Computed values

Task: estimate the r²SCAN result for Mn at the Σ9 (221)[1-10] symmetric tilt grain boundary in fcc Rh (substituting for Rh 0.6 Å from the boundary plane, one solute atom per 0.87 nm²) (remark: this method missed its lab check).
Answer: energy of the segregated solute minus that of the solute on a substitutional site in bulk Rh 0.08 eV

Q: What does PBEsol give for Ru segregant at the Ti-terminated Rh(111)/TiN(111) coincidence interface (one solute atom per 1.00 nm², matched at 16:13 surface cells, rotated by 13.9°, TiN strained by -0.4% and -0.4%) (remark: not checked against measurements; an idealized interface, with no sites tried inside the TiN)?
A: The lowest segregation energy, referenced to a substitutional site in bulk Rh (negative values favour segregation) is 0.07 eV.